DFT results

crystal; symmetry; system; theory; remark; result
BaPb3; -; (0001) film, about 14 Å thick, with Sn for the outermost Pb; HSE06; doubtful; near-Fermi-level density of states (DOS, window half-width ≈ 0.2 eV) 0.417 states/eV per atom
tetragonal WO3; P4/ncc, tetragonal; nickel-on-tungsten substitution, doped with 25% nickel; LDA; -; "total magnetization of the cell 2.067 μB; max. atomic spin moment ms 0.590 μB"